Computed values

transition-state theory on rev-vdW-DF2//r2SCAN+rVV10 (no better than guessing on published processes) predicts that the initial uptake of TaCl5 with no inhibitor on clean W(110) surface versus an a-SiO2 surface with 4.1 OH groups per nm² (10 Pa precursor partial pressure) (remark: this method missed its lab check on sticking probabilities; first steps on ideal surfaces, not a film's selectivity; one patch of a glass that a learned potential made; the slab has a lower form; this approach missed its lab check on selectivity; uptake on W(110) may be too high) has a log10 of the uptake rate on W(110) over that on SiO2 (250 °C) of 0.4, a log10 of the uptake rate on W(110) over that on SiO2 (400 °C) of 0.8 and a log10 of the uptake rate on W(110) over that on SiO2 (550 °C) of 1.0.